DFT results

| crystal | space group | system | theory | remark | result |
|---|---|---|---|---|---|
| TaZn2 | I4/mmm | - | HSE06 | without LO-TO splitting | highest zone-center phonon 205 cm⁻¹ |
| MnHfF6 | R-3 | - | PBEsol | - | elastic constant C44 31.43 GPa; largest spin moment on one atom 4.370 μB; Poisson's ratio (Hill average) 0.101; longitudinal speed of sound in a polycrystal 3.324 km/s; transverse speed of sound in a polycrystal 2.214 km/s; elastic Debye temperature 279.6 K |
| MgHg2SeTe2 | P3m1 | keeping the CdHg2SeTe2 lattice | HSE06 | - | theoretical smallest direct gap 0.282 eV |
| BaCaAuGa | R3m | - | WC | doubtful: it includes the strain energy of another functional's geometry | formation energy -0.53 eV per atom |
| MgZn3Se3Te | Amm2 | -3% biaxial strain in the (001) plane | r2SCAN | - | longest distance from Mg to its first shell of neighbours 2.578 Å; strain normal to the (001) plane 3.502 % |
| HfTaRh6 | P4/mmm | - | HISS+SOC | - | theoretical band gap 0.00 eV |
| Ta3Cu2 | I4/mmm | - | EAM (force field) | without LO-TO splitting | highest zone-center phonon 194 cm⁻¹ |
| AuSnSb | P213 | - | PBEsol | - | shear modulus (Hill average) 23.69 GPa; Young's modulus (Hill average) 64.88 GPa; elastic constant C11 138.0 GPa; elastic constant C12 55.02 GPa; elastic constant C44 15.98 GPa; Poisson's ratio (Hill average) 0.369 |
| Cs2Na2Mg4SbAs3 | I4mm | - | PET-MAD-S 1.6 (machine-learned potential) | - | shear modulus (Hill average) 12.90 GPa; Young's modulus (Hill average) 32.40 GPa; highest zone-centre vibration of the computed cell 338.3 cm⁻¹; energy of mixing from CsNaMg2Sb2 and CsNaMg2As2 in the P4mm structure -3.947 meV/atom; Poisson's ratio (Hill average) 0.256 |
| Ti4GaSn | P-6m2 | biaxially strained by -3% in the (11-20) plane | HSE06 | - | theoretical band gap 0.00 eV |
| Ni3In2Bi | P6/mmm | - | SevenNet-0 (machine-learned potential) | - | bulk modulus 108 GPa |
| Ca4Sn6AlZn | P1 | - | HISS | - | volume 26.6 Å³ per atom |
| GeTiO4 | Pmc21 | - | SCAN0 | - | theoretical band gap 5.63 eV |
| Ti2AuB2 | Cmmm | - | SOGGA | - | formation energy -0.83 eV per atom |
| Zr2Co2Ag | Immm | biaxially strained by -1.5% in the (001) plane | EAM (force field) | doubtful: it relaxed to a cell whose proportions differ from the given one's by over 8% | volume 16.6 Å³ per atom |
| GaAl3P2As2 | Amm2 | at 6 GPa | revM06 | - | theoretical smallest direct gap 3.368 eV |